{"compound": "In₄GaNAs₄", "space_group": "I4̄", "system": "(100) surface plane, thickness t = 4.5 Å", "method": "DFT-HSE06", "calculated band gap [eV]": 0.7}
{"compound": "NaCoF₃", "space_group": "Cmcm", "method": "DFT-PBEsol", "magnetization M [μB/atom]": 0.6}
{"compound": "Zr4TaC4", "space_group": "I4/m", "method": "SevenNet-0 (machine-learned potential)", "remark": "without LO-TO splitting", "top zone-centre optical mode [cm^-1]": 624}
{"compound": "ScAu₂Si", "space_group": "Cmcm", "system": "(001) surface plane, thickness t = 13.9 Å", "method": "DFT-HSE06", "electronic DOS in a window of about ±0.2 eV centered on the Fermi energy [states/eV per atom]": 0.359}
{"compound": "SrCa₂Au₃", "space_group": "P4/mmm", "system": "(101) surface plane, thickness t = 6.9 Å", "method": "DFT-HSE06", "remark": "doubtful", "work function φ [eV]": 3.1}
{"compound": "RhCu₈", "space_group": "I4/mmm", "system": "(110) surface plane, thickness t = 10.7 Å", "method": "DFT-r2SCAN", "surface energy per unit area [J/m2]": 1.8}
{"compound": "hafnium ditelluride (HfTe₂)", "space_group": "R3̄m", "system": "2D sheet, 3 layers thick", "method": "r²SCAN+D3(BJ)", "cleavage energy E_cl [J/m2]": 0.3}
{"compound": "Ga₂Al₃BSb₆", "space_group": "Cm", "method": "DFT (LDA)", "remark": "doubtful: the gap is so narrow that the bands may be crossed or inverted", "calculated band gap [eV]": 0.0}
{"compound": "Ca2Zn3", "space_group": "Immm", "system": "Al substituting for Zn (site 1 of 2), 8.33% Al", "method": "HISS", "electronic DOS in a window of about ±0.4 eV centered on the Fermi energy [states/eV per atom]": 0.393}
{"compound": "Ba₃Ag₂Sn₂", "space_group": "C2/m", "system": "(010) surface plane, thickness t = 7.4 Å", "method": "DFT-r2SCAN", "avg. NN distance r_NN [Å]": 3.071, "film thickness (nucleus to nucleus) [Å]": 5.012, "shortest interatomic distance d_min [Å]": 2.805}
{"compound": "La₂YNi", "space_group": "P4mm", "system": "(110) surface plane, thickness t = 7.4 Å", "method": "DFT-r2SCAN", "avg. NN distance r_NN [Å]": 2.949, "film thickness (nucleus to nucleus) [Å]": 5.147, "shortest interatomic distance d_min [Å]": 2.611}
{"compound": "Mo₃Cr", "space_group": "P4/mmm", "system": "(110) surface plane, thickness t = 6.5 Å", "method": "DFT-PBEsol", "remark": "doubtful", "electronic DOS in a window of about ±0.2 eV centered on the Fermi energy [states/eV per atom]": 0.905}